First-principles data

Formula; Symmetry; Case; Method; Remark; Result
Mg2LaPtGa; I4mm; -; HSE; -; theoretical electronic band gap 0.00 eV
AlAsNi; F-43m; -; HISS; -; K_0 140 GPa
As2PbZn; R3m; -; PET-OMat-S (machine-learned potential); "metallic, and in good metals electrons carry most of the heat; the lattice part leaves out scattering by electrons, so may be too high"; "lowest zone-center optical phonon frequency (negative if imaginary) 33.05 cm^-1; mean κ_lat (T = 300 K) 6.702 W/(m K); κ_L (⊥ c, 300 K) 8.108 W/(m K); c-axis lattice thermal conductivity at 300 K 3.889 W/(m K); orientation-averaged phonon thermal conductivity at 300 K for isotopically pure material 6.772 W/(m K)"
LiSeTeY; R3m; -; LDA; -; V/N 24.2 Å³/atom
FeGa2; Fm-3m; -; HSEsol; "not the ground state; doubtful"; V/N 14.3 Å³/atom
CaSiSr; F-43m; -; PBEsol0; -; K_0 36 GPa
Na2SnGeTe4; Fmm2; -; HSE; doubtful; hole eff. mass (directional harmonic avg.) 0.242 m_0
MgZnCd5Te7; Cm; at 3 GPa; GGA-PBEsol; without LO-TO splitting; ω_max(Γ) 280 cm^-1
ZrHfS3Te; P3m1; -0.5% biaxial strain in the (0001) plane; rSCAN; -; electronic density of states near the Fermi level (within about 0.2 eV) 0.231 states/eV per atom
ordered Ga0.8In0.2Sb; Imm2; -; HSE; -; ΔE_f -0.24 eV/atom
NbPt2; Immm; -0.8% (001) biaxial strain; rVV10; -; "electronic density of states near the Fermi level (within about 0.2 eV) 0.578 states/eV per atom; mean Fermi speed 5.867 10⁵ m/s; strain energy 2.953 meV/atom; mean in-plane normal stress in the tension-positive convention -3.487 GPa"
Hf2ZnN; R-3m; -; PET-OMat-S (machine-learned potential); -; lowest zone-center optical phonon frequency (negative if imaginary) 106.2 cm^-1